DFT results

Rh₄UYB₄C₂ (No. 65) | HSE12 | N(E) within ~0.4 eV of E_F: 0.161 states/eV per atom | electron spin polarization in an energy window around E_F: 8.44 % | maximum spin magnetic moment on a single atom: 1.832 Bohr magnetons
Zr6IrSb2 (P31m), neutral Sb vacancy, 27-atom cell | PBEsol | N(E) within ~0.4 eV of E_F: 0.946 states/eV per atom
AlZn₂SrSi (No. 107) | HSE06 | computed E_gap: 0.00 eV
Ge₂Te₃ (No. 162), atomically thin sheet, N = 4 layers | LDA | N(E) within ~0.2 eV of E_F: 0.407 states/eV per atom
CuCo₅ (No. 187), (112̄0) facet, 6.2 Å slab | r²SCAN | surface energy σ: 2.34 J m⁻²
CrCo2 (Cmcm), (001) surface, 9.8 Å film | MEAM (force field) | surface energy σ: 1.80 J m⁻²
Al₂InP₂As (No. 8) | HSE06 | shortest interatomic distance d_min: 2.364 Å
IrCuGeS₄ (No. 74), V_S⁰ defect (next to 1 Cu, 1 Ge and 2 Ir), calculated in a cell of 28 atoms | DD-r2SCANH | computed width of the largest electronic gap close to E_F: 1.089 eV | computed gap between the highest occupied and lowest unoccupied levels: 1.089 eV
Ga4PAs3 (Pm), neutral As interstitial, 32-atom cell, from the pure elements | PET-OMAD-S (machine-learned potential) | E_f: 3.26 eV
Mo₃Ta₂S₅Se₅ (No. 8) | SG4 (remark: doubtful: it includes the strain energy of another functional's geometry) | formation energy: -0.88 eV per atom
PdIn (C2/m), Pb substituting for In (next to 5 In and 6 Pd), 1 in 15 | r²SCAN | N(E) within ~0.4 eV of E_F: 0.353 states/eV per atom
Al₈LaMg₃ (No. 143), Mg_Al⁰ defect (site 2 of 4), relative to the pure elements, supercell of 36 atoms | r²SCAN | E_f: 0.42 eV
TiNb₂Hf₂C₅ (No. 160), Zr_Ti defect, site fraction 1/4 | MACE-MPA-0 (machine-learned potential) | energy of substitution: -0.04 eV
SnSc₂MgO₆ (No. 164) | rigid-ion Morse (force field) (remark: without LO-TO splitting) | ω_max(Γ): 903 cm⁻¹
Ti₅HfN₆ (No. 123), Ti_Hf⁰ defect, relative to the pure elements, supercell of 48 atoms | optB88-vdW (remark: doubtful: it includes the strain energy of another functional's geometry) | E_f: -0.43 eV
PdNb₂Si₂ (No. 127) | PBEsol | C33: 272.8 GPa | C44: 148.8 GPa | ν (Hill average): 0.283 | v_L (polycrystal): 6.645 km/s | transverse sound velocity v_t of the polycrystalline aggregate: 3.657 km/s | Debye temperature (elastic): 493.0 K